Mg-substituted rutile TiO2 (8-f.u. supercell, 1 Mg_Ti, 1 oxygen vacancy), lowest arrangement found, (001) film at +2% biaxial strain, space group P1; GGA-PBEsol (remark: not checked against measurements); strain energy relative to the stress-free cell: 21.0 meV per formula unit; mean in-plane stress (positive if tensile): 5.1 GPa
perovskite compound SrHfO3, (111) film at 0% biaxial strain, space group Pnma; r2SCAN+rVV10 (remark: not checked against measurements); strain energy relative to the stress-free cell: 0.1 meV per formula unit; mean in-plane stress (positive if tensile): 0.2 GPa
Ruddlesden-Popper-type Sr2ZrO4, (001) film at +2% biaxial strain, space group P42/ncm; GGA-PBEsol (remark: not checked against measurements); strain energy relative to the stress-free cell: 55.8 meV per formula unit; mean in-plane stress (positive if tensile): 4.1 GPa
MgO in the rock-salt structure with Be occupying 4 of the 16 Mg sites in the cell, one quasi-random cell, (111) film at +2% biaxial strain, space group P1; r2SCAN+rVV10 (remark: not checked against measurements; for one orientation of the dopants); strain energy relative to the stress-free cell: 14.7 meV per formula unit; mean in-plane stress (positive if tensile): 6.3 GPa